Calculated properties

Formula, Space group, System, Functional, Remark, Result
wurtzite aluminum nitride, -, "Sc_Al-Va_Al associate, net spin moment: 1 μB for charge -2, 0 μB for charge -3, metastable defect configuration for charge -2", HISS, such values missed their lab check, free-to-bound emission linewidth at 0 K (electron capture in charge state -2) 0.57 eV; emission FWHM at 0 K for hole capture in charge state -3 0.56 eV
amorphous TiO2, -, "reaction Ti-O + H2S → Ti-SH + H-O of one molecule with one Ti-O bond, at one 1.96 Å bond picked as typical, with the attacked Ti bonded to 6 O, and the leaving O to 3 Ti at angles of 99° and 102° to the bond", transition-state theory on r2SCAN+rVV10, not checked against measurements; a learned potential made the glass; other bonds change too; the search is unsure in glasses with a metal; the attacked bond doesn't fully break; no tunnelling or back reaction, log10 of the rate constant in s⁻¹ from the pre-reaction complex at 400 °C 7.8; common logarithm of the rate per bond in s⁻¹ at sorption equilibrium with 1 bar of gas at 400 °C -21.1; log10 of the rate constant in s⁻¹ from the pre-reaction complex at 900 °C 10.1; common logarithm of the rate per bond in s⁻¹ at sorption equilibrium with 1 bar of gas at 900 °C -10.2
Ga2O3 (amorphous), -, "O atom (bonded to 3 Ga; 3.58 Å from the defect) at interstitial H (charge -1; as a hydroxyl; nearest metals Ga at 2.5 Å, Ga at 2.6 Å, Ga at 2.9 Å, Ga at 3.2 Å and Ga at 3.2 Å)", HSE06 on r2SCAN geometries, such values missed their lab check; a learned potential made the glass; it may ionize in a larger cell; metals trap two of the electrons, ¹⁷O C_Q 4.17 MHz
gaseous GeCl4(PMe3), -, name: tetrachloro(trimethylphosphine)germanium, binary-encounter-Bethe (BEB) theory on Hartree-Fock orbitals with an ωB97M-V threshold, this method missed its lab check, maximum total EI cross section 26.6 Å²
clean GaN (10-10) facet, -, "reaction NH3(g) → NH2* + H* (dissociative adsorption; NH2 goes to the In atom and H to the N atom) at two bonded surface atoms (bare In and bare N), lateral cell area of 1.32 nm²", r2SCAN+rVV10, -, transition-state Bader charge of the reacting In atom 1.63 e; transition-state Bader charge of the reacting H atom 0.50 e
SiO2/Si3N4 interface, -, N atom (bonded to 2 Si at 1.68 to 1.72 Å and 1 Al at 1.86 Å; bonded to the added Al; 2.9 Å into the amorphous Si3N4 from the interface) at a Si dangling bond (backed by three N) with Al in place of the Si (charge -1; spin moment 1 μB; 2.1 Å into the amorphous Si3N4 from the interface) in a stack, PBEsol ΔSCF on HSE06 geometries, atoms' shifts narrowly missed their lab check; one small model of the interface, "N 1s core-level shift in the initial-state approximation, with respect to the same atom in the absence of the defect -1.38 eV; N 1s chemical shift due to final-state effects, relative to the same atom in the defect-free system -0.16 eV"
amorphous SiO2 with 4.1 OH per nm², -, "band of the Si-O stretch of OH bonded to Si (mixed with the motion of the slab's own bonds; the lower in wavenumber of 2 such; 4 modes per cell) at the reacting site before the step O-H* + SiMe3(NMe2) → O-SiMe2(NMe2)* + CH4, 1.5 nm² cell", r2SCAN+rVV10, "such values missed their lab check in r2SCAN+rVV10; one small patch, and a learned potential made the glass", harmonic freq. (intensity-weighted avg.) 964 cm-1; harmonic band position after H → D exchange 918 cm-1
amorphous In-Ga oxide (In:Ga = 1:1), -, "O atom (bonded to 3 In; 3.23 Å from the defect) at an O vacancy holding one H (charge -1; as H on metal; the missing O was bonded to 3 In and 1 Ga; nearest metals Ga at 1.9 Å, In at 2.4 Å, In at 2.6 Å, In at 2.7 Å and In at 3.1 Å)", r²SCAN, "such values missed their lab check; a learned potential made the glass; it may ionize in a larger cell; metals trap two of the electrons, and in HSE06 such forms are almost never as stable as charge +1; includes a lasting rearrangement of the glass", ¹⁷O C_Q 4.75 MHz; EFG asymmetry parameter η 0.81
"Si(100)-p(2×2) (clean, buckled dimers)", -, "band of the Hf-Cl stretch of Cl bonded to Hf (the higher in wavenumber of 2 such; one mode per cell) at the reacting site before the step HfCl3* → HfCl2* + Cl* (earlier: HfCl4 dissociates at its bond to Cl), A_cell = 1.2 nm²", rev-vdW-DF2, not checked against measurements, surface-normal component of the infrared intensity per cell 17 km/mol
amorphous InGaZnO4 (cooled at 3 K/ps), -, "O atom (bonded to 1 In and 2 Ga; 2.89 Å from the defect) at an O vacancy with one H 3.7 Å away (charge -1; as H on metal; the missing O was bonded to 1 In, 1 Ga and 2 Zn; the metals nearest to the vacant site are Ga at 1.2 Å, Ga at 1.7 Å, Ga at 2.8 Å, Zn at 3.0 Å and In at 3.3 Å)", r²SCAN, "such values missed their lab check; a learned potential made the glass; it may ionize in a larger cell; metals trap two of the electrons, and in HSE06 such forms are almost never as stable as charge +1", ¹⁷O C_Q 5.66 MHz; EFG asymmetry parameter η 0.23
amorphous Ga-Zn oxide (Ga:Zn = 2:1), -, "Zn atom (with a share of the trapped electrons; neighbours O at 1.99, 2.10 and 2.35 Å; nearest metal Ga at 2.37 Å; 3.24 Å from the defect) at an O vacancy holding one H (charge -1; as H on metal; the missing O was bonded to 2 Ga and 2 Zn; nearest metals Ga at 1.6 Å, Ga at 2.1 Å, Zn at 2.4 Å, Zn at 3.3 Å and Zn at 3.4 Å)", LAK ΔSCF on r2SCAN geometries, "not checked against measurements; a learned potential made the glass; metals trap two of the electrons; includes a lasting rearrangement of the glass; without the cell's charged background, about 0.2 eV higher per unit of positive charge", ΔBE(Zn 2p) relative to the Zn mean in the defect-free film 0.10 eV
polar orthorhombic (Pca21) ZrO2 with Ga on 6.25% of the cation sites and compensating vacancies on 1.56% of the O sites, -, "clamped to the polar phase's (001) plane at +3% biaxial strain, in its own lowest orientation, one quasi-random Zr30Ga2O63 cell", DFT-LDA, not checked against measurements; the polar phase is strongly distorted, energy above the polar Pca2_1 film -17.1 meV per formula unit
gas-phase dissociative ionization e⁻ + SeMe(OtBu) → SeMe⁺ + OtBu + 2 e⁻, -, -, CCSD(T)//ωB97X-D3(BJ), not checked against measurements, 0 K thermochemical threshold energy 11.25 eV
a-InGaZnO (In:Ga:Zn = 2:3:1), -, "O atom (bonded to 1 In and 2 Ga; 3.22 Å from the defect) at an O vacancy (charge 0; the missing O was bonded to 1 In and 2 Ga; nearest metals Ga at 1.6 Å, In at 1.7 Å, Ga at 2.2 Å, Zn at 2.9 Å and In at 3.1 Å)", HSE06 on r2SCAN geometries, such values missed their lab check; a learned potential made the glass, ¹⁷O C_Q 5.11 MHz
reaction Hf(CH3NCH2)* → Hf* + CH3NCH2* on Si-terminated HfSi(210) (axes b < c < a), -, -, harmonic transition-state theory on r2SCAN+rVV10//rev-vdW-DF2, the same calculation in rev-vdW-DF2 missed its lab check on barriers; the saddle has no imaginary mode on a rigid slab, "log10 k_fwd (s⁻¹) at 200 °C -4.0; log10 k_fwd (s⁻¹) at 300 °C -1.3; log10 k_fwd (s⁻¹) at 400 °C 0.7; 300 °C reverse rate constant per site at unit coverages, log10(k/s⁻¹) 11.1"
Mo(110) (clean surface), -, "Hf atom (bonded to O, H and 11 C, and to Mo of the surface) of intact adsorbed Hf(MeCp)2Me(OMe), adsorption density 0.65 nm⁻²", r2SCAN on r2SCAN+rVV10 geometries, "partly dissociated, with a bond stretched by over 18%; at best metastable, as a reacted form is lower", "Bader charge on Hf in the ground state 2.00 e; Bader atomic charge q(Hf) in the core-hole final state, hole charge counted 1.68 e; screening electrons gained by the adsorbate with the core hole (Bader count, which overstates charge transfer) 1.03"
AbA CaC AbA CaC AbA BcB-stacked 6-layer MoS2, -, "stacking listed bottom to top, anions in uppercase", DFT-LDA, not checked against measurements, VB edge position relative to E_vac on the upper side -5.511 eV; conduction-band minimum (CBM) measured from the upper-surface vacuum level -4.734 eV
reaction Al(iPr-amd)(CH3)2* → Al(iPr-amd)(CH3)* + CH3* on Al/Cu-terminated θ-CuAl2(101), -, "iPr-amd: N,N'-diisopropylacetamidinate", harmonic transition-state theory on r2SCAN+rVV10//rev-vdW-DF2, the same calculation in rev-vdW-DF2 missed its lab check on barriers; an earlier saddle may be higher; no saddle was found on the path, "log10 k_fwd (s⁻¹) at 200 °C 11.3; log10 k_fwd (s⁻¹) at 300 °C 11.7; log10 k_fwd (s⁻¹) at 400 °C 12.0; 300 °C reverse rate constant per site at unit coverages, log10(k/s⁻¹) 3.9; log₁₀ of the surface reaction probability per collision from the gas phase at 300 °C 0.0"
amorphous oxide of In and Zn in the atomic ratio 5:1, -, O vacancy holding one H (charge -1; with two electrons trapped on metals), r²SCAN, "not checked against measurements; a learned potential made the glass; without the cell's charged background, about 0.2 eV higher per unit of positive charge; with the core hole its sign may differ; most sites may ionize in a larger cell; some sites aren't minima in HSE06; most sites are probably less stable than at charge +1", "initial-state O 1s ⟨EB(with defect) − EB(without defect)⟩ over the same O atoms within 4 Å of the defect (average of 13 sites) -0.06 eV; ΔBE(O 1s) (initial state, with defect minus without for the same atoms, mean over O at r ≤ 4 Å from the defect, min over 13 sites) -0.14 eV; maximum over 13 defect sites of the mean initial-state O 1s core-level binding-energy shift of O atoms within 4 Å of the defect, relative to the same atoms without the defect 0.07 eV"
HF-assisted aqueous peroxyacetic acid oxidation of Si-H in the Si(SiH3)2(OH)-H model cluster of silicon, -, "microsolvated by 3 additional waters, 1 M etchant with its components preassociated, oxidation via a stepwise route", LC-ωPBE-D3(BJ)/SMD//B3LYP-D4, this method missed its lab check, "effective activation Gibbs energy at 25 °C (maximum rise above the lowest preceding minimum, reactants included) 122.1 kJ/mol; log10 of the Eyring rate constant per bond (s⁻¹) at 25 °C and 1 M preassociated etchant -8.6"
monoclinic hafnia, P2_1/c, "W_Hf-Va_O associate, at the O site with 3 Hf neighbors (average distance 2.08 Å), spin moment 2 μB in the 0 charge state and 3 μB in the -1 charge state, with the 0 charge state in a metastable structure", DD-r2SCAN, such values missed their lab check, "relaxation energy in charge state 0, from the equilibrium geometry of charge state -1 1.07 eV; electron–phonon coupling strength (Huang–Rhys factor) in charge state 0, from the geometry of charge state -1 24; ħΩ (charge 0, 0/-1 configuration coordinate) 38 meV; relaxation energy in charge state -1, from the equilibrium geometry of charge state 0 1.06 eV; electron–phonon coupling strength (Huang–Rhys factor) in charge state -1, from the geometry of charge state 0 24; ħΩ (charge -1, 0/-1 configuration coordinate) 37 meV"
substoichiometric polar Pca2_1 ZrO2 with uncompensated oxygen vacancies occupying 1.56% of the O sublattice, -, "lattice-matched to the (001) plane of the polar phase at -2% biaxial strain, in its own lowest-energy orientation, Zr32O63 supercell", DFT-LDA, not checked against measurements, energy above the polar Pca2_1 film -22.6 meV per formula unit
α-Al2O3, R-3c, "vanadium (V, which isn't a vacancy) on Al's site, charge -1, spin 3/2, about C3 symmetry, nucleus: Al with 6 O at 1.86 to 1.99 Å, 3.51 Å from the atom with the most spin, mean of 3 alike", HSE, -, ²⁷Al quadrupolar coupling constant -5.26 MHz; EFG asymmetry parameter η 0.33; spin density integrated over the atom's Voronoi cell 0.003 electrons; spin-up minus spin-down s occupation in the atom's PAW sphere 0.001 electrons; atomic p spin population ρp (PAW sphere) 0.001 electrons; atomic d spin population ρd (PAW sphere) 0.001 electrons
a-InGaZnO (In:Ga:Zn = 1:3:6), -, "O atom (neighbours Ga at 1.82 Å (which has 4 O), Ga at 1.85 Å (4 O), Zn at 2.16 Å (3 O); 2.55 Å from the defect) at an O vacancy holding one H (charge -1; as H on metal; the missing O was bonded to 4 Zn; nearest metals Zn at 1.6 Å, Zn at 1.8 Å, Zn at 1.8 Å, Zn at 2.3 Å and Zn at 3.1 Å)", r2SCAN ΔSCF, "not checked against measurements; a learned potential made the glass; metals trap two of the electrons, and in HSE06 such forms are almost never as stable as charge +1; without the cell's charged background, about 0.2 eV higher per unit of positive charge", ΔBE(O 1s) relative to the O mean in the defect-free film 0.05 eV